Calculated properties

Within PBE0-D3(BJ)//ωB97X-D3(BJ), the gas-phase reaction Hf(N(CH3)2)3Cp + cyclo[CH2SiH2CH2SiH2] → Hf(CH2SiH2CH2SiH2(cyclo[CHCHCHCHCH]))(N(CH3)2)3 (second reactant: a molecular model of a carbosilane ring of two Si; surface modeled: a low-k organosilicate) (remark: not checked against measurements) is found to have a ΔH of reaction at 298 K of 37.6 kJ mol⁻¹. Within CCSD(T)//ωB97X-D3(BJ), the vapor-phase oxidative addition (OA) step Ru(CO)$_{3}$ + SiHCl$_{3}$ → RuH(SiCl$_{3}$)(CO)$_{3}$ (remark: the same calculation in ωB97M-V missed its lab check on transition metals' reaction enthalpies) is found to have a ΔH of reaction at 298 K of -186.5 kJ mol⁻¹.